Calculated properties

At the HSEsol level, Cu2BeSiTe4 in I-42m shows a calculated smallest direct band-gap energy E_g,dir of 1.11 eV, a density of 5.72 g/cc and a formation energy with respect to competing phases of 16 meV per atom.

At the r²SCAN level, Nb₂BaO₄ in Pbcm, No. 57 shows a calculated smallest direct band-gap energy E_g,dir of 1.00 eV.

According to HSE, WAc₆O₁₂ in R-3, No. 148 has a calculated smallest direct band-gap energy E_g,dir of 4.47 eV.

According to HSE, GaC5NH5I3 in P-1 has a calculated smallest direct band-gap energy E_g,dir of 3.87 eV.

According to r2SCAN+rVV10, Cs3Bi2Ta3O12 in R-3m has a calculated smallest direct band-gap energy E_g,dir of 3.39 eV.

At the HSE level, RuTeS in P2₁/c, No. 14 shows a calculated smallest direct band-gap energy E_g,dir of 1.94 eV.

According to HSE, N₃H₁₂RbSn₄Cl₁₂ in P1, No. 1 has a calculated smallest direct band-gap energy E_g,dir of 4.29 eV and a calculated E_g^SOC of 4.16 eV.

According to r²SCAN, BeZnTe₂ in Pmc2₁, No. 26 has a calculated smallest direct band-gap energy E_g,dir of 2.33 eV.

At the HSE level, TaZn₂AgNa₂O₆ in C2/m, No. 12 shows a calculated smallest direct band-gap energy E_g,dir of 3.00 eV and a calculated E_g^SOC of 2.78 eV.

At the HSE level, CrB₂O₆ in P2₁, No. 4 shows a calculated smallest direct band-gap energy E_g,dir of 3.99 eV.

According to HSE, MgAgPS₄ in Pna2₁, No. 33 has a calculated smallest direct band-gap energy E_g,dir of 3.17 eV.

At the HSE level, InIr(BO3)2 in R-3 shows a calculated smallest direct band-gap energy E_g,dir of 4.19 eV.

According to HSE, Cs3Ga13As10 in R-3 has a calculated smallest direct band-gap energy E_g,dir of 0.76 eV.

At the HSE level, GaSnSbO6 in Cmmm shows a calculated smallest direct band-gap energy E_g,dir of 2.99 eV.

At the B3LYP level, YCu3Al4O12 in Im-3 shows a calculated smallest direct band-gap energy E_g,dir of 3.20 eV, a density of 5.26 g/cc and a formation energy with respect to competing phases of 85 meV per atom.

At the HSE level, Ti₂Cu₃LiO₆ in C2/m, No. 12 shows a calculated smallest direct band-gap energy E_g,dir of 2.54 eV.